Computed values

[PBEsol ΔSCF on r²SCAN+rVV10 geometries] bare, unpassivated (001) surface of the monoclinic polymorph of HfO2, O atom (in C2H5O; bonded to C, and to 2 Hf of the surface) of reacted Si(OEt)4 (split into C6H15O3Si (on Hf and O) and C2H5O (on Hf)), surface coverage 0.95 nm⁻² (remark: its lab check passed, but had no case like this; the surface is metastable, as it has a lower form; other products may be lower): binding energy E_b of the oxygen 1s level with respect to the vacuum level of the surface without adsorbates (calibrated to one measured line) = 537.20 eV, O 1s binding energy shift relative to the substrate peak = 1.01 eV
[HSE06 ΔSCF on r²SCAN+rVV10 geometries] hydroxylated bixbyite Y2O3(111), with 3.1 bridging OH per nm², surface O atom (bonded to 3 Y, and to Ti of the adsorbate; 1.0 Å below the adsorbate-free surface's top heavy atom) beside the adsorbed product of the step O-H* + TiCl4 → O-TiCl3* + HCl, coverage 0.52 per nm² (remark: its lab check passed, but had no case like this; the product may have lower forms): binding energy E_b of the oxygen 1s level with respect to the vacuum level of the surface without adsorbates (calibrated to one measured line) = 533.90 eV, O 1s binding energy shift relative to the substrate peak = 1.09 eV
[PBEsol ΔSCF on r²SCAN+rVV10 geometries] bare β-Ga2O3(010), surface O atom (bonded to 2 Ga, and to C of the adsorbate; 0.9 Å above the adsorbate-free surface's top heavy atom) beside intact adsorbed HCOOH, coverage 0.73 per nm² (remark: its lab check passed, but had no case like this; the surface is metastable, as it has a lower form; at best metastable, as a reacted form is lower; a bond of the surface opens): binding energy E_b of the oxygen 1s level with respect to the vacuum level of the surface without adsorbates (calibrated to one measured line) = 537.81 eV, O 1s binding energy shift relative to the substrate peak = 1.38 eV
[RPBE ΔSCF on r²SCAN+rVV10 geometries] bare Ru(0001), O atom (bonded to C and Ru, and to Ru of the surface; O-C 1.29 Å, O-Ru 2.12 Å, O-surface Ru 2.30 Å; one of 2 alike) of intact adsorbed Ru(acac)3, coverage 0.63 per nm² (remark: its lab check passed, but had no case like this; partly dissociated, with a bond stretched by over 18%): O 1s core-level binding energy relative to E_F (calibrated against one experimental peak) = 531.91 eV
[r²SCAN ΔSCF on r²SCAN+rVV10 geometries] bare (110)-oriented molybdenum surface, O atom (bonded to C and Si, and to Mo of the surface; one of 3 alike) of intact adsorbed Si(nPr)(OMe)3, surface coverage 0.65 nm⁻² (remark: its lab check passed, but had no case like this; at best metastable, as a reacted form is lower): O 1s core-level binding energy relative to E_F (calibrated against one experimental peak) = 533.52 eV
[PBEsol ΔSCF on r²SCAN+rVV10 geometries] Ir(111)-(2×2)-O (θ = 1/4, fcc sites), O atom (in C3CoNO4; bonded to N) of reacted Co(CO)3(NO) (split into C2CoNO3 (on Ir) and CO (on Ir and O)), surface coverage 0.98 nm⁻² (remark: its lab check passed, but had no case like this; other products may be lower): O 1s core-level binding energy relative to E_F (calibrated against one experimental peak) = 531.18 eV
[PBEsol ΔSCF on r²SCAN+rVV10 geometries] pristine wurtzite ZnO(10-10), surface O atom (bonded to 3 Zn, and to Si of the adsorbate; 0.1 Å below the adsorbate-free surface's top heavy atom) beside reacted Si2H6 (split into H4Si2 (on O and Zn) and 2 × H (on Zn)), surface coverage 0.75 nm⁻² (remark: its lab check passed, but had no case like this; other products may be lower): binding energy E_b of the oxygen 1s level with respect to the vacuum level of the surface without adsorbates (calibrated to one measured line) = 536.63 eV, O 1s binding energy shift relative to the substrate peak = 1.02 eV
[r²SCAN ΔSCF on r²SCAN+rVV10 geometries] bare (0001)-oriented cobalt surface, O atom (in CO; bonded to C; one of 2 alike) of the adsorbed product of the step Co(C5H5)(CO)* → Co(C5H5)* + CO* (earlier: CoCp(CO)2 dissociates at its bond to CO), surface coverage 1.19 nm⁻² (remark: its lab check passed, but had no case like this; the product may have lower forms): O 1s core-level binding energy relative to E_F (calibrated against one experimental peak) = 532.02 eV